According to PBEsol, BaPtMnGa in Cm has a V/N of 23.7 Å³/atom.